Computed values

With optB88-vdW, we obtain for the (110) orthorhombic Nb₃SiN surface (space group Cmcm, #63) (thickness t = 6.3 Å) a work function Φ of 4.03 eV.
With HSE06, we obtain for a (100) film of NiAu5 (about 13 Å thick ({100} on the underlying tetragonal axes), with Ag for the outermost Au) (remark: doubtful) a work function Φ of 4.29 eV.
Calculations on the (100) tetragonal CrFeCo₂ surface (space group I4̄m2, #119) (thickness t = 3.5 Å) with LDA yield a work function Φ of 4.10 eV.
With EV93, we obtain for the (100) tetragonal ZrPd₅Ag₂ surface (space group I4/mmm, #139) (thickness t = 8.1 Å) a work function Φ of 3.86 eV.
With HSE06, we obtain for the (101̄0) trigonal Rh₂NiIn₃ surface (space group P3̄m1, #164) (thickness t = 7.8 Å) a work function Φ of 4.38 eV.
With r2SCAN, we obtain for the (001) surface of MnPt3Cu (space group Cmcm) (3.9 Å film) (remark: not the ground state) a work function Φ of 5.05 eV.
Calculations on the (001) tetragonal VW₂ surface (space group I4/mmm, #139) (thickness t = 18.5 Å) with r²SCAN+rVV10+SOC yield a work function Φ of 4.34 eV.
With HSE06, we obtain for the (001) tetragonal CoPd₂ surface (space group I4/mmm, #139) (thickness t = 16.6 Å) a work function Φ of 4.71 eV.
With PBEsol, we obtain for the (100) surface of Ta8Ag (space group I4/mmm) (9.6 Å film) a work function Φ of 4.01 eV.
Calculations on a (101̄0) thin film of CrRh₂ (slab thickness of about 12 Å) with r2SCAN (remark: doubtful) yield a work function Φ of 4.79 eV.
Calculations on the (101) surface of Rh4CoAl5 (space group P4/mmm) (11.6 Å film) with HISS yield a work function Φ of 3.58 eV.
With SG4, we obtain for the (100) tetragonal IrCu₃ surface (space group P4/nmm, #129) (thickness t = 6.7 Å) a work function Φ of 4.58 eV.